Calculated properties

Q: What does DFT-HSE06 give for Ca2PdBr2 [P-3m1]?
A: The computed bandgap energy is 0.9 eV.

Task: estimate the r2SCAN+rVV10 result for TlCu3Se2 (thallium copper selenide) [C2/m, monoclinic].
Answer: density 7.99 g/cm³, decomposition energy ΔEd (compound minus competing phases) 24 meV atom⁻¹ and atomization energy per atom 3.59 eV per atom

Q: What does DFT-PBEsol give for KBaTa2S6 (potassium barium tantalum sulfide) [P-3m1, trigonal]?
A: The density is 5.26 g/cm³ and the electronic density of states at the Fermi level N(EF) is 0.09 per eV per atom.

Q: What does r2SCAN+rVV10 give for Sr2GeAs2 [P21/c, monoclinic]?
A: The magnetization M is 0.0 Bohr magnetons per atom.